IrSi deposition on the Si-terminated (011) face of IrSi (indexed with b < a < c) by thermal ALD with successive exposures to dicarbonyl(η5-cyclopentadienyl)iridium(I) and Si$_3$H$_8$, doses: 10 Pa for 2 s then 100 Pa for 10 s, with 5 s purges | a mean-field microkinetic model on r2SCAN+rVV10//rev-vdW-DF2 (worse than guessing on published processes) (remark: this model missed its lab check; growth from the precursor alone may be false; the precursor already loosens a ligand as it lands; the model has no sink for the precursor's carbon, so any that stays limits growth; no growth of IrSi, with solid C favoured; that may be false, as this functional puts deposition too far uphill) | net Ir growth per cycle (300 °C): 0.0053 atoms/nm² | net Si growth per cycle (300 °C): 0.0089 atoms/nm²